{"formula": "Pt3Ge", "sg": "C2/m, No. 12", "xc": "r²SCAN", "mean atomic volume [A^3/atom]": 15.4}
{"formula": "HfVO4", "sg": "C2/m, No. 12", "xc": "r2SCAN+U", "mean atomic volume [A^3/atom]": 13.0}
{"formula": "GeAs2Te4", "sg": "R3m, No. 160", "xc": "r2SCAN+rVV10", "mean atomic volume [A^3/atom]": 27.8}
{"formula": "Cu2ZnSiTe2S2", "sg": "C2", "xc": "r²SCAN", "mean atomic volume [A^3/atom]": 22.1}